First-principles data

[r2SCAN+rVV10] As6In8Te3 (P31m, No. 157): formation energy = -0.35 eV per atom